{"compound": "GaInNSb", "space_group": "Cm, monoclinic", "system": "same cell size and shape as InAlNSb", "method": "rVV10", "mean distance to the nearest neighbour [Å]": 2.227, "mean distance from the Ga site to its first shell of neighbours [Å]": 1.961}
{"compound": "Sn3GeO8", "space_group": "I-42m", "system": "on the lattice of Zr3GeO8", "method": "DFT-PBE", "mean distance to the nearest neighbour [Å]": 1.960}
{"compound": "Al5PtW2", "space_group": "P4/mmm, tetragonal", "system": "same cell size and shape as W2NiAl5", "method": "DFT-PBEsol", "mean distance to the nearest neighbour [Å]": 2.646, "mean distance from the Pt site to its 12 nearest neighbours [Å]": 2.705}
{"compound": "VHfSi2", "space_group": "R-3m, rhombohedral", "system": "same cell size and shape as HfTaSi2", "method": "DFT-r2SCAN", "mean distance to the nearest neighbour [Å]": 2.570, "mean distance from the V site to its 6 nearest neighbours [Å]": 2.521}
{"compound": "ordered Hf1.5Ti1.5N2O3", "space_group": "Cm, monoclinic", "system": "+2.4% biaxial (001) strain at constant perpendicular cell length", "method": "DFT-r2SCAN", "mean distance to the nearest neighbour [Å]": 2.008, "shortest distance from Hf to its first shell of neighbours [Å]": 2.063, "longest distance from Hf to its first shell of neighbours [Å]": 2.204}
{"compound": "BiSrCa", "space_group": "Imm2, orthorhombic", "system": "same cell size and shape as BaSrBi", "method": "DFT-PBEsol", "mean distance to the nearest neighbour [Å]": 3.505, "mean distance from the Ca site to its first shell of neighbours [Å]": 3.638}
{"compound": "AlCu2Ag2", "space_group": "Immm, orthorhombic", "system": "+2.4% biaxial (100) strain at constant perpendicular cell length", "method": "DFT-r2SCAN", "mean distance to the nearest neighbour [Å]": 2.690, "shortest distance from Al to its first shell of neighbours [Å]": 2.788, "longest distance from Al to its first shell of neighbours [Å]": 2.965}
{"compound": "IrCoTi", "space_group": "Imma, orthorhombic", "system": "same cell size and shape as WCoIr", "method": "DFT-PBEsol", "mean distance to the nearest neighbour [Å]": 2.509, "mean distance from the Ti site to its 16 nearest neighbours [Å]": 2.877}
{"compound": "FeNi2O4", "space_group": "Fd-3m", "system": "+1.6% biaxial strain in the (001) plane, other dimensions held", "method": "DFT-PBE", "remark": "doubtful", "mean distance to the nearest neighbour [Å]": 1.877, "shortest distance from O to its first shell of neighbours [Å]": 1.825, "longest distance from O to its first shell of neighbours [Å]": 2.028}
{"compound": "TiWV2O8", "space_group": "Pm, monoclinic", "system": "same cell size and shape as Nb2WTiO8", "method": "DFT-PBE", "mean distance to the nearest neighbour [Å]": 1.931, "mean distance from the V site to its 6 nearest neighbours [Å]": 2.040}
{"compound": "YTiAl2O6", "space_group": "I-42m", "system": "on the lattice of YLuAl2O6", "method": "DFT-PBE", "mean distance to the nearest neighbour [Å]": 1.968, "mean distance from the Ti site to its 4 nearest neighbours [Å]": 2.149}
{"compound": "ordered LiTa0.5Nb0.5O3", "space_group": "R-3, rhombohedral", "system": "+2% biaxial (0001) strain at constant perpendicular cell length", "method": "DFT-PBEsol", "mean distance to the nearest neighbour [Å]": 2.007, "shortest distance from Ta to its first shell of neighbours [Å]": 1.994, "longest distance from Ta to its first shell of neighbours [Å]": 1.994}
{"compound": "MoNbCN", "space_group": "P3m1, trigonal", "system": "+2.4% biaxial (0001) strain at constant perpendicular cell length", "method": "DFT-PBE", "mean distance to the nearest neighbour [Å]": 2.232, "shortest distance from Mo to its first shell of neighbours [Å]": 2.210, "longest distance from Mo to its first shell of neighbours [Å]": 2.276}
{"compound": "NiIrMn6", "space_group": "P-6m2, hexagonal", "system": "same cell size and shape as Mn6IrPt", "method": "DFT-PBE", "mean distance to the nearest neighbour [Å]": 2.467, "mean distance from the Ni site to its 12 nearest neighbours [Å]": 2.584}
{"compound": "GeSnO4", "space_group": "Cmmm", "system": "on the lattice of GeTiO4", "method": "DFT-PBE", "mean distance to the nearest neighbour [Å]": 1.900, "mean distance from the Sn site to its 6 nearest neighbours [Å]": 2.017}
{"compound": "TiGeC2", "space_group": "P63mc, hexagonal", "system": "same cell size and shape as TiSiC2", "method": "DFT-PBEsol", "mean distance to the nearest neighbour [Å]": 1.946, "mean distance from the Ge site to its 4 nearest neighbours [Å]": 1.945}
{"compound": "hexagonal boron nitride", "system": "+1.5% shear deformation between [11-20] and [1-100]", "method": "rev-vdW-DF2", "mean distance to the nearest neighbour [Å]": 1.444, "shortest distance from N to its first shell of neighbours [Å]": 1.444, "longest distance from N to its first shell of neighbours [Å]": 1.455}
{"compound": "Ga2ScBN4", "space_group": "P3m1, trigonal", "system": "same cell size and shape as ScAl2BN4", "method": "DFT-r2SCAN", "mean distance to the nearest neighbour [Å]": 1.791, "mean distance from the Ga site to its 4 nearest neighbours [Å]": 1.907}
{"compound": "SrZrO3", "space_group": "I4/mcm", "system": "on the lattice of SrTiO3", "method": "DFT-PBE", "mean distance to the nearest neighbour [Å]": 2.091, "mean distance from the Zr site to its 6 nearest neighbours [Å]": 2.014}
{"compound": "Li3Te4TaO12", "space_group": "P1, triclinic", "system": "-2.25% biaxial (001) strain at constant perpendicular cell length", "method": "DFT-PBE", "mean distance to the nearest neighbour [Å]": 1.916, "shortest distance from Li to its first shell of neighbours [Å]": 1.883, "longest distance from Li to its first shell of neighbours [Å]": 2.046}
{"compound": "Mg3Cd3Sn2O8", "space_group": "Pmm2", "system": "on the lattice of Mg3Cd3Zn2O8", "method": "DFT-PBE", "mean distance to the nearest neighbour [Å]": 2.121, "mean distance from the Sn site to its 6 nearest neighbours [Å]": 2.267}
{"compound": "AlB3Sb4", "space_group": "P-43m, cubic", "system": "+2.25% shear deformation between [001] and [110]", "method": "DFT-r2SCAN", "mean distance to the nearest neighbour [Å]": 2.357, "shortest distance from B to its first shell of neighbours [Å]": 2.328, "longest distance from B to its first shell of neighbours [Å]": 2.362}
{"compound": "ordered Hf0.25Zr0.25Ti0.5Si", "space_group": "Pm, monoclinic", "system": "+3% [001] uniaxial strain, lateral dimensions fixed", "method": "DFT-PBE", "mean distance to the nearest neighbour [Å]": 2.558, "shortest distance from Hf to its first shell of neighbours [Å]": 2.675, "longest distance from Hf to its first shell of neighbours [Å]": 2.889}
{"compound": "Ti2AlCu", "space_group": "P4/mmm", "system": "on the lattice of Ti2CoCu", "method": "DFT-PBEsol", "mean distance to the nearest neighbour [Å]": 2.562, "mean distance from the Al site to its 8 nearest neighbours [Å]": 2.641}